{"compound": "AuZn5", "space_group": "P-62m", "method": "PET-OMat-S (machine-learned potential)", "polycrystalline shear modulus in the Voigt-Reuss-Hill approximation [GPa]": 22.84, "Hill-averaged Young's modulus [GPa]": 62.25, "second-order elastic constant C11 [GPa]": 147.5, "second-order elastic constant C12 [GPa]": 70.47, "second-order elastic constant C13 [GPa]": 77.18, "second-order elastic constant C33 [GPa]": 66.40}
{"compound": "KLaCl4", "space_group": "P4/mmm", "system": "in the unit cell of KLaBr4", "method": "PET-MAD-S 1.6 (machine-learned potential)", "polycrystalline shear modulus in the Voigt-Reuss-Hill approximation [GPa]": 7.01, "Hill-averaged Young's modulus [GPa]": 17.86, "second-order elastic constant C11 [GPa]": 34.80, "second-order elastic constant C12 [GPa]": 19.42, "second-order elastic constant C13 [GPa]": -0.47, "second-order elastic constant C33 [GPa]": 22.52}
{"compound": "CoMn", "space_group": "Pnma", "method": "MACE-MPA-0 (machine-learned potential)", "polycrystalline shear modulus in the Voigt-Reuss-Hill approximation [GPa]": 84.51, "Hill-averaged Young's modulus [GPa]": 209.2, "ν_H": 0.238, "aggregate compressional wave velocity V_P [km/s]": 5.247, "S-wave velocity of the polycrystalline material [km/s]": 3.077, "θ_D^el [K]": 462.5}
{"compound": "Mo2Ir3Zn", "space_group": "P4/mmm", "method": "MACE-MPA-0 (machine-learned potential)", "polycrystalline shear modulus in the Voigt-Reuss-Hill approximation [GPa]": 143.5, "Hill-averaged Young's modulus [GPa]": 366.6, "second-order elastic constant C11 [GPa]": 541.1, "second-order elastic constant C12 [GPa]": 119.6, "second-order elastic constant C13 [GPa]": 209.0, "second-order elastic constant C33 [GPa]": 338.8}
{"compound": "AgMnTe2", "space_group": "R3m", "method": "SevenNet-l3i5 (machine-learned potential)", "remark": "not the ground state", "polycrystalline shear modulus in the Voigt-Reuss-Hill approximation [GPa]": 12.13, "Hill-averaged Young's modulus [GPa]": 33.59, "second-order elastic constant C11 [GPa]": 61.39, "second-order elastic constant C12 [GPa]": 33.48, "second-order elastic constant C13 [GPa]": 42.67, "second-order elastic constant C33 [GPa]": 87.09}
{"compound": "Fe4Co5", "space_group": "I4/mmm", "method": "MACE-MPA-0 (machine-learned potential)", "polycrystalline shear modulus in the Voigt-Reuss-Hill approximation [GPa]": 87.39, "Hill-averaged Young's modulus [GPa]": 230.0, "second-order elastic constant C11 [GPa]": 265.8, "second-order elastic constant C12 [GPa]": 186.0, "second-order elastic constant C13 [GPa]": 172.6, "second-order elastic constant C33 [GPa]": 280.7}
{"compound": "Ir10CuPd", "space_group": "P-6m2", "method": "MACE-MPA-0 (machine-learned potential)", "polycrystalline shear modulus in the Voigt-Reuss-Hill approximation [GPa]": 123.5, "Hill-averaged Young's modulus [GPa]": 329.4, "second-order elastic constant C11 [GPa]": 596.0, "second-order elastic constant C12 [GPa]": 252.8, "second-order elastic constant C13 [GPa]": 211.8, "second-order elastic constant C33 [GPa]": 461.8}
{"compound": "MnTiSb2", "space_group": "P-3m1", "method": "PET-OMat-S (machine-learned potential)", "polycrystalline shear modulus in the Voigt-Reuss-Hill approximation [GPa]": 43.67, "Hill-averaged Young's modulus [GPa]": 110.8, "second-order elastic constant C11 [GPa]": 116.6, "second-order elastic constant C12 [GPa]": 55.29, "second-order elastic constant C13 [GPa]": 64.76, "second-order elastic constant C33 [GPa]": 114.9}